First-principles data

[r²SCAN] wurtzite AlN [P63mc], Au on Al's site, neutral, 2 unpaired electrons (remark: rough, as its electronic state depends on the k-points): on-site force constant of Au along the softest direction = 7.7 eV/Å², Au self-force constant in the principal direction of intermediate stiffness = 10.1 eV/Å², largest eigenvalue of the on-site force-constant matrix of Au = 11.8 eV/Å²